DFT results

r2SCAN+SOC predicts that monoclinic PdSe₂O₅ (C2/c) has a valence-band spin-splitting energy of 0.00 meV, a spin-splitting parameter α of the valence band of 0.00 eV Å, a spin splitting of the conduction band of 0.00 meV and a linear spin-splitting coefficient of the conduction band of 0.00 eV Å. r2SCAN+SOC gives monoclinic InS (C2/m) a valence-band spin-splitting energy of 0.00 meV, a spin-splitting parameter α of the valence band of 0.00 eV Å, a spin splitting of the conduction band of 0.00 meV and a linear spin-splitting coefficient of the conduction band of 0.00 eV Å. r2SCAN+SOC gives LaPS4 (I41/acd) a valence-band spin-splitting energy of 0.00 meV, a spin-splitting parameter α of the valence band of 0.00 eV Å, a spin splitting of the conduction band of 0.00 meV and a linear spin-splitting coefficient of the conduction band of 0.00 eV Å. r2SCAN+SOC gives monoclinic Na₃Sr₂NbSe₆ (C2/m) a valence-band spin-splitting energy of 0.00 meV, a spin-splitting parameter α of the valence band of 0.00 eV Å, a spin splitting of the conduction band of 0.00 meV and a linear spin-splitting coefficient of the conduction band of 0.00 eV Å. r2SCAN+SOC gives tetragonal Cs₂KSn₂Br₇ (I4/mmm) a valence-band spin-splitting energy of 0.00 meV, a spin-splitting parameter α of the valence band of 0.00 eV Å, a spin splitting of the conduction band of 0.00 meV and a linear spin-splitting coefficient of the conduction band of 0.00 eV Å. r2SCAN+SOC predicts that BaMgZnO3 (Cmcm) has a valence-band spin-splitting energy of 0.00 meV, a spin-splitting parameter α of the valence band of 0.00 eV Å, a spin splitting of the conduction band of 0.00 meV and a linear spin-splitting coefficient of the conduction band of 0.00 eV Å. r2SCAN+SOC gives orthorhombic MgCdSnO₄ (Imma) a valence-band spin-splitting energy of 0.00 meV, a spin-splitting parameter α of the valence band of 0.00 eV Å, a spin splitting of the conduction band of 0.00 meV and a linear spin-splitting coefficient of the conduction band of 0.00 eV Å. r2SCAN+SOC gives monoclinic P₂Te₄O₁₃ (P2₁/c) a valence-band spin-splitting energy of 0.00 meV, a spin-splitting parameter α of the valence band of 0.00 eV Å, a spin splitting of the conduction band of 0.00 meV and a linear spin-splitting coefficient of the conduction band of 0.00 eV Å. r2SCAN+SOC gives LiCa2NS (P4/mmm) a valence-band spin-splitting energy of 0.00 meV, a spin-splitting parameter α of the valence band of 0.00 eV Å, a spin splitting of the conduction band of 0.00 meV and a linear spin-splitting coefficient of the conduction band of 0.00 eV Å. r2SCAN+SOC predicts that orthorhombic NaLi₃Si₆ (Pnma) has a valence-band spin-splitting energy of 0.00 meV, a spin-splitting parameter α of the valence band of 0.00 eV Å, a spin splitting of the conduction band of 0.00 meV and a linear spin-splitting coefficient of the conduction band of 0.00 eV Å. r2SCAN+SOC gives monoclinic Y₂SbH₃ (C2/m) a valence-band spin-splitting energy of 0.00 meV, a spin-splitting parameter α of the valence band of 0.00 eV Å, a spin splitting of the conduction band of 0.00 meV and a linear spin-splitting coefficient of the conduction band of 0.00 eV Å. r2SCAN+SOC gives orthorhombic Tl₂SnI₄ (Cmmm) a valence-band spin-splitting energy of 0.00 meV, a spin-splitting parameter α of the valence band of 0.00 eV Å, a spin splitting of the conduction band of 0.00 meV and a linear spin-splitting coefficient of the conduction band of 0.00 eV Å. r2SCAN+SOC gives rhombohedral CaLaON (R3m) a valence-band spin-splitting energy of 84 meV and a spin splitting of the conduction band of 0.00 meV. r2SCAN+SOC predicts that triclinic TlAlSn₂F₈ (P1̄) has a valence-band spin-splitting energy of 0.00 meV, a spin-splitting parameter α of the valence band of 0.00 eV Å, a spin splitting of the conduction band of 0.00 meV and a linear spin-splitting coefficient of the conduction band of 0.00 eV Å. r2SCAN+SOC predicts that trigonal Sr₃Te₂Se (P3̄m1) has a valence-band spin-splitting energy of 0.00 meV, a spin-splitting parameter α of the valence band of 0.00 eV Å, a spin splitting of the conduction band of 0.00 meV and a linear spin-splitting coefficient of the conduction band of 0.00 eV Å. r2SCAN+SOC gives monoclinic MgSn₃Br₂Cl₆ (C2/m) a valence-band spin-splitting energy of 0.00 meV, a spin-splitting parameter α of the valence band of 0.00 eV Å, a spin splitting of the conduction band of 0.00 meV and a linear spin-splitting coefficient of the conduction band of 0.00 eV Å.